Computed values

Compound	Space group	Theory	Result
hexagonal Hf₂MoB₆	#191	r²SCAN	imaginary dielectric function ε2 (interband only) at 0.5 eV 58; imaginary dielectric function ε2 (interband only) at 0.75 eV 36; imaginary dielectric function ε2 (interband only) at 1 eV 27; imaginary dielectric function ε2 (interband only) at 1.25 eV 20; imaginary dielectric function ε2 (interband only) at 1.5 eV 15; imaginary dielectric function ε2 (interband only) at 2 eV 13
monoclinic Ag₅NiCl₁₂	#12	r2SCAN+U+rVV10	volume per atom 22.7 Å³/atom
monoclinic FrBeCl₃	#12	r2SCAN+rVV10 shifted to the HSE06 gap	photon energy at which the direct absorption coefficient reaches 1 μm⁻¹ 7.16 eV; computed absorption onset relative to the band gap 0.20 eV; photon energy at which the direct absorption coefficient reaches 10 μm⁻¹ 7.75 eV; direct contribution to the absorption coefficient at 589 nm 0.00 per μm; ideal solar conversion efficiency of a 0.5 micron thick PV cell without phonon-assisted absorption 0.0 %
monoclinic Fr₃Fe₂Br₈	#8	HSE	computed band-gap energy 0.98 eV
tetragonal RDP	#122	r²SCAN	mean atoms-in-molecules (AIM) basin volume for Rb 26.9 Å³; mean atoms-in-molecules (AIM) basin volume for H 1.1 Å³; mean atoms-in-molecules (AIM) basin volume for P 2.9 Å³; mean atoms-in-molecules (AIM) basin volume for O 17.6 Å³
orthorhombic Mn₆Co₅Ni	#71	r²SCAN	intraband plasma frequency 3.65 eV; square root of the mean-square Fermi velocity 2.94 ×10⁵ m/s; ρ·λ 12.4 ×10⁻¹⁶ Ω m²; plasma frequency along the direction where it is lowest 3.54 eV; largest principal plasma frequency 3.85 eV; best-axis ρλ 11.6 ×10⁻¹⁶ Ω m²
monoclinic MgNiGe₂O₆	#15	r2SCAN+U	mean atomic spin moment of nickel including its induced spin density 2 μ_B
rhombohedral Mg₅Al₉	#166	r²SCAN	spectral extent of optical hyperbolicity 0.00 eV; average interband ε₂ between 800 and 2500 nm 97
tetragonal ordered Mg₇In₀.₅Al₀.₅	#123	r²SCAN	L* (CIELAB colour) 96; a* 0.00; b* coordinate in CIELAB colour space 0.00; chroma C* 0.00
Ru-1212 (Ru-1212)	#127	r2SCAN+U	n(Gd 5d) per atom summed over filled states 1.2; mean energy of the filled gadolinium 5d states measured from the Fermi level -3.35 eV; n(Gd 4f) per atom summed over filled states 7.1; mean energy of the filled gadolinium 4f states measured from the Fermi level -2.89 eV; n(Cu 3d) per atom summed over filled states 9.2; mean energy of the filled copper 3d states measured from the Fermi level -3.71 eV
trigonal Rh₂Se₃	#163	r²SCAN	real part of the dielectric function at 633 nm 3.9; ε2 at 633 nm 18
tetragonal LaMgSn	#129	r²SCAN	volume per atom 28.5 Å³/atom